Computed values

PtCu3 in Pm-3m, +1.5% uniaxial strain along [110]
functional: MEAM (force field)
atomic volume: 12.8 Å³ per atom